First-principles data

MACE-MPA-0+D3(BJ) (machine-learned potential) gives Zn2Sc3GaO8 [R-3m] an arithmetic mean of the Voigt and Reuss shear moduli of 71.64 GPa, a Young's modulus E in the Hill approximation of 188.8 GPa, a highest zone-center phonon frequency of the computed cell of 631.0 cm-1, a formation energy referenced to the Fd-3m phases of ZnGa2O4 and ZnSc2O4 of 22.87 meV atom⁻¹, a Poisson's ratio (Hill) of 0.318 and a speed of sound (longitudinal, polycrystalline) of 7.555 km s⁻¹.
MACE-MPA-0+D3(BJ) (machine-learned potential) predicts that ordered YGa0.5Sc4.5N6 [C2/m, #12] has an arithmetic mean of the Voigt and Reuss shear moduli of 144.1 GPa, a Young's modulus E in the Hill approximation of 345.5 GPa, a highest zone-center phonon frequency of the computed cell of 675.2 cm-1, a formation energy referenced to the Cmmm phases of YSc3N4 and GaSc3N4 of 18.65 meV atom⁻¹, a Poisson's ratio (Hill) of 0.199 and a speed of sound (longitudinal, polycrystalline) of 8.872 km s⁻¹.
PET-OMat-S (machine-learned potential) predicts that VWSi4 [Cmmm, #65] has an arithmetic mean of the Voigt and Reuss shear moduli of 140.9 GPa, a Young's modulus E in the Hill approximation of 339.1 GPa, a Poisson's ratio (Hill) of 0.203, a speed of sound (longitudinal, polycrystalline) of 7.248 km s⁻¹, a shear sound speed (polycrystalline) of 4.424 km s⁻¹ and a θ_D^el of 613.3 K.
PET-OMAD-S (machine-learned potential) gives VNiF [R3m, #160] an arithmetic mean of the Voigt and Reuss shear moduli of 69.53 GPa, a Young's modulus E in the Hill approximation of 184.4 GPa, a c11 of 272.5 GPa, a c12 of 135.3 GPa, a c13 of 125.8 GPa and a c33 of 269.7 GPa.
PET-OMat-S (machine-learned potential) predicts that AuCuSn2 [P-3m1] has an arithmetic mean of the Voigt and Reuss shear moduli of 29.00 GPa, a Young's modulus E in the Hill approximation of 77.00 GPa, a c11 of 102.8 GPa, a c12 of 56.06 GPa, a c13 of 54.68 GPa and a c33 of 139.6 GPa.
DFT (PBEsol) predicts that Mg2CdZn3O6 [R3] has an arithmetic mean of the Voigt and Reuss shear moduli of 36.89 GPa, a Young's modulus E in the Hill approximation of 100.8 GPa, a highest zone-center phonon frequency of the computed cell of 578.9 cm-1, a formation energy referenced to the P3m1 phases of MgZnO2 and CdZnO2 of -5.077 meV atom⁻¹, a Poisson's ratio (Hill) of 0.367 and a speed of sound (longitudinal, polycrystalline) of 5.899 km s⁻¹.
PET-OMat-S+D3(BJ) (machine-learned potential) gives ordered Hf0.5Zr0.5Cl4 [P2, #3] an arithmetic mean of the Voigt and Reuss shear moduli of 6.07 GPa, a Young's modulus E in the Hill approximation of 15.45 GPa, a highest zone-center phonon frequency of the computed cell of 392.7 cm-1, a formation energy referenced to the P2/c phases of HfCl4 and ZrCl4 of -0.387 meV atom⁻¹ and a Poisson's ratio (Hill) of 0.273.
SevenNet-l3i5 (machine-learned potential) gives ordered InP0.25As0.75 [Amm2, #38] an arithmetic mean of the Voigt and Reuss shear moduli of 23.77 GPa, a Young's modulus E in the Hill approximation of 61.50 GPa, a Poisson's ratio (Hill) of 0.293, a hardness (Vickers, empirical estimate) of 3.590 GPa, a speed of sound (longitudinal, polycrystalline) of 3.977 km s⁻¹ and a shear sound speed (polycrystalline) of 2.150 km s⁻¹.